| Crystal | Symmetry | Method | Remark | net magnetic moment μ [μB/atom] |
|---|---|---|---|---|
| hexagonal AlB4 | P6/mmm, no. 191 | r2SCAN | - | 0.00 |
| orthorhombic Li4Mg4Pt2Au2In3Al | Cmm2, no. 35 | r2SCAN | - | 0.00 |
| Sn8Si4TeSe5S10 | P1 | r2SCAN | - | 0.00 |
| orthorhombic BaCa2Bi3 | Cmmm, no. 65 | rev-vdW-DF2 | - | 0.00 |
| monoclinic CaMo3O6 | Cm, no. 8 | r2SCAN | - | 0.00 |
| tetragonal K7Mg7H8F13 | P-4m2, no. 115 | r2SCAN | - | 0.00 |
| hexagonal TiNbS4 | P63/mmc, no. 194 | r2SCAN+rVV10 | - | 0.00 |
| monoclinic NaErO2 | C2/c, no. 15 | r2SCAN | 4f moments left out | 0.00 |